tetragonal SmCoB [#129] by r2SCAN meta-GGA -> shear modulus G 53 GPa, tensile modulus 132 GPa
CrWO4 [Cmmm] by r2SCAN meta-GGA -> shear modulus G 124 GPa, tensile modulus 318 GPa
monoclinic Mg₂Nb₂O₇ [#12] by r2SCAN meta-GGA -> shear modulus G 28 GPa, tensile modulus 77 GPa
monoclinic Co₂FeO₄ [#15] by r²SCAN+U+rVV10 -> shear modulus G 63 GPa
orthorhombic ordered ZnTe₀.₇₅S₀.₂₅ [#25] by r²SCAN+rVV10 -> shear modulus G 27 GPa, tensile modulus 70 GPa
monoclinic Cu₁₁Mn₁₃O₃₂ [#12] by r²SCAN+U -> shear modulus G 55 GPa, tensile modulus 148 GPa
triclinic RaMo(PO₄)₂ [#2] by r²SCAN+U -> shear modulus G 36 GPa, tensile modulus 91 GPa
tetragonal CaMgSi₂N₄ [#82] by r2SCAN meta-GGA -> shear modulus G 86 GPa, tensile modulus 218 GPa